Calculated properties

CoNi3Si4 (P21/m) / DFT (PBE) / mean atomic volume 12.1 Å^3/atom
ordered In$_{0.5}$Ga$_{0.5}$As$_{0.25}$P$_{0.75}$ (No. 6) / GFN1-xTB (tight binding) / mean atomic volume 24.2 Å^3/atom
C2 Si1 Zr1 (No. 186) / SevenNet-l3i5 (machine-learned potential) / mean atomic volume 13.9 Å^3/atom
ordered Sr$_{0.5}$Ca$_{0.5}$Br$_{2}$ (No. 166) / MACE-MPA-0 (machine-learned potential) / mean atomic volume 32.5 Å^3/atom